Calculated properties

formula	symmetry	functional	result
K4BiH	Cmcm	r²SCAN + SOC	r²SCAN energy gap with spin-orbit interaction 1.03 eV
Ni6 Pd1 Rh1	P4/mmm, #123	DFT (r2SCAN)	B0 213 GPa
Ge1 Pt5 Si1	P4/mmm, #123	DFT (r2SCAN)	ε2^inter(3 eV) 18; ε2^inter(5 eV) 8.0
Cr2 Mn1 O8 V1	Cmmm, #65	r²SCAN+U	optical absorption per unit volume of a small spherical particle in water between 400 and 700 nm 8.3 μm²/μm³; optical absorption per unit volume of a small spherical particle in water between 700 and 1350 nm 5.4 μm²/μm³